First-principles data

Q: What does r2SCAN with spin–orbit coupling give for Al2AsP in I-42d?
A: The valence split off energy is 0.18 eV, the valence spin splitting is 0.00 meV and the conduction spin splitting is 0.00 meV.

Task: estimate the r2SCAN with spin–orbit coupling result for Li2Tl2SeS3 in #5.
Answer: valence split off energy 0.15 eV, valence spin splitting 6 meV, valence spin splitting coefficient α 0.30 eV Å, conduction spin splitting 4 meV and conduction spin splitting coefficient α 0.19 eV Å

Q: What does r2SCAN with spin–orbit coupling give for rock-salt KCl in Fm-3m?
A: The valence split off energy is 0.12 eV, the valence spin splitting is 0.00 meV, the valence spin splitting coefficient α is 0.00 eV Å, the conduction spin splitting is 0.00 meV and the conduction spin splitting coefficient α is 0.00 eV Å.

Q: What does r2SCAN with spin–orbit coupling give for CaMg5Se6 in #12?
A: The valence split off energy is 0.41 eV, the valence spin splitting is 0.00 meV, the valence spin splitting coefficient α is 0.00 eV Å, the conduction spin splitting is 0.00 meV and the conduction spin splitting coefficient α is 0.00 eV Å.

Q: What does r2SCAN with spin–orbit coupling give for elpasolite Rb2KGaF6 in Fm-3m?
A: The valence split off energy is 0.032 eV, the valence spin splitting is 0.00 meV, the valence spin splitting coefficient α is 0.00 eV Å, the conduction spin splitting is 0.00 meV and the conduction spin splitting coefficient α is 0.00 eV Å.

Task: estimate the r2SCAN with spin–orbit coupling result for luzonite-type InGa3P4 in P-43m.
Answer: valence split off energy 0.096 eV, valence spin splitting 0.00 meV and conduction spin splitting 0.00 meV

Task: estimate the r2SCAN with spin–orbit coupling result for KNa2RhH6 in #164.
Answer: valence split off energy 0.21 eV, valence spin splitting 0.00 meV, valence spin splitting coefficient α 0.00 eV Å, conduction spin splitting 0.00 meV and conduction spin splitting coefficient α 0.00 eV Å

Task: estimate the r2SCAN with spin–orbit coupling result for Ag3TaS4 in #215.
Answer: valence split off energy 0.073 eV, valence spin splitting 0.00 meV and conduction spin splitting 0.00 meV

Q: What does r2SCAN with spin–orbit coupling give for MgZnSe2 in #160?
A: The valence split off energy is 0.37 eV, the valence spin splitting is 0.00 meV and the conduction spin splitting is 0.00 meV.

Task: estimate the r2SCAN with spin–orbit coupling result for fcc Ar in Fm-3m.
Answer: valence split off energy 0.19 eV, valence spin splitting 0.00 meV, valence spin splitting coefficient α 0.00 eV Å, conduction spin splitting 0.00 meV and conduction spin splitting coefficient α 0.00 eV Å

Q: What does r2SCAN with spin–orbit coupling give for LaBrCl2 in P21/m?
A: The valence split off energy is 0.41 eV, the valence spin splitting is 0.00 meV, the valence spin splitting coefficient α is 0.00 eV Å, the conduction spin splitting is 0.00 meV and the conduction spin splitting coefficient α is 0.00 eV Å.

Task: estimate the r2SCAN with spin–orbit coupling result for Fr3KCl4 in #65.
Answer: valence split off energy 0.58 eV, valence spin splitting 0.00 meV, valence spin splitting coefficient α 0.00 eV Å, conduction spin splitting 0.00 meV and conduction spin splitting coefficient α 0.00 eV Å

Q: What does r2SCAN with spin–orbit coupling give for LiY5S8 in #82?
A: The valence split off energy is 0.12 eV, the valence spin splitting is 0.00 meV and the conduction spin splitting is 0.00 meV.

Task: estimate the r2SCAN with spin–orbit coupling result for GeF4 in #217.
Answer: valence split off energy 0.033 eV, valence spin splitting 0.00 meV and conduction spin splitting 0.00 meV

Q: What does r2SCAN with spin–orbit coupling give for BaAgTeCl in P4/nmm?
A: The valence split off energy is 0.59 eV, the valence spin splitting is 0.00 meV, the valence spin splitting coefficient α is 0.00 eV Å, the conduction spin splitting is 0.00 meV and the conduction spin splitting coefficient α is 0.00 eV Å.

Q: What does r2SCAN with spin–orbit coupling give for TlAg3TiSe4 in #215?
A: The valence split off energy is 0.050 eV, the valence spin splitting is 0.00 meV, the conduction spin splitting is 64 meV and the conduction spin splitting coefficient α is 0.40 eV Å.